[r2SCAN+U] LiFeTiO4 (P212121) (remark: the magnetic order is undecided): magnetization M = 0.00 μ_B/atom; vs expt.: LiFeTiO4 (spinel, Fd-3m): saturation moment per atom = 0.02 μB (quenched from 1000 °C)
[r2SCAN+U+rVV10] hexagonal CsNiWCl₆ (P6̄m2): magnetization M = 0.00 μ_B/atom
[r2SCAN+U+rVV10] PtV2Br6 (P-31m): magnetization M = 0.00 μ_B/atom
[r2SCAN+rVV10] tetragonal Cs₂SiH₂Br₄ (P4₂/mnm): magnetization M = 0.00 μ_B/atom
[r2SCAN+rVV10] trigonal YC₆Te₂ (P3̄m1): magnetization M = 0.00 μ_B/atom
[r2SCAN+D4] rhombohedral Ge₂O₃Cl₂ (R3̄): magnetization M = 0.00 μ_B/atom
[r2SCAN+rVV10] trigonal Tl₂Pb₃Se₄ (P3̄m1): magnetization M = 0.00 μ_B/atom
[r²SCAN] cubic RuBe₂Si (Fm3̄m): magnetization M = 0.00 μ_B/atom
[r2SCAN+rVV10] tetragonal CaTa₂O₅Cl₂ (I4/mmm): magnetization M = 0.00 μ_B/atom
[r2SCAN+U] tetragonal Ba₂YFe₃O₈ (P4/mmm): magnetization M = 0.00 μ_B/atom
[rev-vdW-DF2] rhombohedral Mg(OH)Cl (R3m): magnetization M = 0.00 μ_B/atom
[r2SCAN+rVV10] orthorhombic K₂CoO₂ (Ibam): magnetization M = 0.00 μ_B/atom
[GGA-PBE] cubic MnB (Pm3̄m): magnetization M = 0.49 μ_B/atom; vs expt.: MnB (Pnma): saturation moment per atom = 0.96 μB (0 K)
[r2SCAN+rVV10] Sn3S13 (Cm): magnetization M = 0.00 μ_B/atom
[r2SCAN+rVV10] hexagonal CaHg₂F₆ (P6̄2m): magnetization M = 0.00 μ_B/atom
[GGA-PBE] AgTe (Cmcm): magnetization M = 0.00 μ_B/atom